Calculated properties

K3AgCr2O8 (potassium silver chromium oxide) in P-3m1 was studied in PET-OMat-S+D3(BJ) (machine-learned potential), where its Voigt–Reuss–Hill shear modulus equals 12.37 GPa, its Hill Young's modulus E_H equals 33.28 GPa, its single-crystal elastic constant C11 equals 54.85 GPa, its single-crystal elastic constant C12 equals 28.71 GPa, its single-crystal elastic constant C13 equals 19.93 GPa and its single-crystal elastic constant C33 equals 76.36 GPa.

Within TPSS, zincblende Si0.5Ge0.5 is found to have a calculated lowest direct band-gap energy E_dir of 1.625 eV.

the Fe-Pt-Ni compound Fe4PtNi3 in Cmmm (ε_[010] = -1%, uniaxial) was studied in MACE-MPA-0 (machine-learned potential), where its mean atomic volume equals 12.1 Å³ per atom.

TiNiGe (titanium nickel germanide) in Pnma was studied in PBE, where its mean atomic volume equals 14.0 Å³ per atom.

Ruddlesden-Popper Sr2HfO4 in I4/mmm ((100) biaxial strain, ε = +0.8%) was studied in PBE, where its mean atomic volume equals 15.7 Å³ per atom.

Within PET-OMAD-S (machine-learned potential), MoZrCN in P4/mmm is found to have a single-crystal elastic constant C44 of 86.88 GPa, an isotropic Poisson ratio (VRH) of 0.271, a longitudinal wave velocity of the polycrystalline aggregate of 7.381 km s⁻¹, a S-wave velocity of the polycrystalline material of 4.139 km s⁻¹ and an elastic-constant Debye temperature T_D of 616.3 K.

ordered InP0.25As0.75 in Cmm2 ((100) biaxial strain, ε = +2.4%) was studied in PBE, where its lattice parameter a equals 8.547 angstrom, its lattice parameter b equals 17.75 angstrom, its lattice constant c equals 6.273 angstrom, its density equals 4.991 g/cm3, its ⟨d_NN⟩ equals 2.653 angstrom and its shortest As nearest-neighbour distance equals 2.681 angstrom.

Within HSE06+D3(BJ), corundum-type In2O3 is found to have a calculated lowest direct band-gap energy E_dir of 2.748 eV. In experiments on In2O3 (Ia-3), the band gap is 2.7 eV.